transition-state theory on rev-vdW-DF2//r²SCAN+rVV10 predicts that MoOCl4 adsorbed on a full inhibitor layer of bis(dimethylamino)dimethylsilane (bound by SiMe2(NMe2)2 → SiC6H17N2* + ½ H2; 2.0 per nm²) on clean Mo(110) (lateral cell area: 1.54 nm²) (remark: not checked against measurements; the adsorbed precursor is ionized, so this holds only at about one per cell; with estimated vibrations) has a molecular desorption activation energy from the local Arrhenius slope at 400 °C of 2.39 eV, a log10 of the first-order rate constant for molecular desorption in s⁻¹ at 250 °C of -6.5, a log10 of the first-order rate constant for molecular desorption in s⁻¹ at 400 °C of -1.3 and a log10 of the first-order rate constant for molecular desorption in s⁻¹ at 550 °C of 1.9.